[B3LYP] CsFeS2 (space group #44), P_S (6-fold site), 1 in 16: theoretical E_gap (HOMO-LUMO) = 1.074 eV, M_tot per cell = 1 Bohr magnetons, largest local spin magnetic moment μ_spin = 3.436 Bohr magnetons
[GGA-PBE] AgCl6CsKSc (space group #216), Hg_Ag, 1 in 4: theoretical E_gap (HOMO-LUMO) = 0.000 eV
[DFT-LDA] AlHfN3Ti3 (space group #164), O_N (site 1 of 4), 5.56% O: theoretical E_gap (HOMO-LUMO) = 0.000 eV
[GGA-PBEsol] GeSi5 (space group #36), v_Si⁰ (site 2 of 5), 36-atom cell (remark: doubtful: the moment doesn't fit the electron count, so bands are partly filled on this k-mesh): theoretical E_gap (HOMO-LUMO) = 0.000 eV
[GGA-PBEsol] wurtzite AsIn (space group #186), Si_In, 5.56% Si: theoretical E_gap (HOMO-LUMO) = 0.000 eV
[revPBE+D3(BJ)] BiSb3SeTe5 (space group #8), S_Se, 1 in 4: theoretical E_gap (HOMO-LUMO) = 0.128 eV
[GGA-PBEsol] wurtzite InN (space group P63mc), Ge substituting for In, 1 in 18: theoretical E_gap (HOMO-LUMO) = 0.000 eV
[GGA-PBE] In2PN (space group P-4m2): theoretical E_gap (HOMO-LUMO) = 0.000 eV
[GGA-PBE] PtS4Sn (space group #156), Cr_Pt, 1 in 4 (remark: doubtful: the run may have ended in a false, metastable or unconverged electronic or spin state): theoretical E_gap (HOMO-LUMO) = 0.000 eV
[GGA-PBEsol] CoO4Rh2 (space group #141), In_Co, 1 in 4 (remark: doubtful: the moment doesn't fit the electron count, so bands are partly filled on this k-mesh): theoretical E_gap (HOMO-LUMO) = 0.000 eV
[GGA-PBE] Ge2Si (space group #2), Sn_Ge (site 3 of 4), 1 in 16: theoretical E_gap (HOMO-LUMO) = 0.168 eV
[GGA-PBE] GeSi11 (space group #8), v_Si⁰ (site 3 of 11), 36-atom cell (remark: doubtful: the moment doesn't fit the electron count, so bands are partly filled on this k-mesh): theoretical E_gap (HOMO-LUMO) = 0.000 eV
[PBE+D3] MgAl2S2Se2 (space group R-3m), In substituting for Mg, under -2.4% of biaxial strain in the (0001) plane (on the ordered crystal's own axes), 1 in 4: theoretical E_gap (HOMO-LUMO) = 0.000 eV
[LAK] Ga5AlN4As2 (space group P3m1), C substituting for N (site 2 of 4), 1 in 12: theoretical E_gap (HOMO-LUMO) = 0.000 eV
[GGA-PBEsol] Ge3O8Si (space group #12), Bi_Ge (site 2 of 2), 11.1% Bi: theoretical E_gap (HOMO-LUMO) = 0.000 eV
[DFT-LDA] Sn3Si5 (space group Cmm2), neutral Sn vacancy (next to 3 Si and 1 Sn), 32-atom cell: theoretical E_gap (HOMO-LUMO) = 0.000 eV
[PBE+D3] Ga5InN6 (space group #156), Pb_Ga (site 1 of 5), 1 in 15 (remark: doubtful: the moment doesn't fit the electron count, so bands are partly filled on this k-mesh): theoretical E_gap (HOMO-LUMO) = 0.000 eV
[GGA-PBEsol] chalcopyrite CdSnP2 (space group I-42d), Sb substituting for Sn, 1 in 8: theoretical E_gap (HOMO-LUMO) = 0.000 eV, theoretical maximum gap around the Fermi energy = 0.226 eV; vs measured: undoped CdSnP2 (I-42d): band gap = 1.2 eV
[DFT-LDA] As3In4Sb (space group #160), Cd_In (site 1 of 4), 6.25% Cd (remark: doubtful: the moment doesn't fit the electron count, so bands are partly filled on this k-mesh): theoretical E_gap (HOMO-LUMO) = 0.000 eV
[PBEsol+D3(BJ)] As3Ga2In (space group #8), Te_As (next to 4 Ga), under +0.8% of biaxial strain in the (10-10) plane ({211} on the underlying cubic axes), 1 in 12: theoretical E_gap (HOMO-LUMO) = 0.000 eV
[r²SCAN] D019 AlTi3, Ta_Ti, under -2.25% of biaxial strain in the (0001) plane, 1 in 18: theoretical E_gap (HOMO-LUMO) = 0.000 eV
[PBE+D3] Al3As5Ga3Sb (space group #156), Ga_Al⁰ (site 1 of 3), 36-atom cell: theoretical E_gap (HOMO-LUMO) = 0.000 eV
[HSE06@PBE] AlGaO3 (space group #4), N_O (next to 1 Al and 2 Ga), 5.56% N: theoretical E_gap (HOMO-LUMO) = 2.981 eV, M_tot per cell = 1 Bohr magnetons, largest local spin magnetic moment μ_spin = 0.288 Bohr magnetons
[HSE] Hf2O8TiZr (space group #82), H_i⁰, 24-atom cell: theoretical E_gap (HOMO-LUMO) = 0.817 eV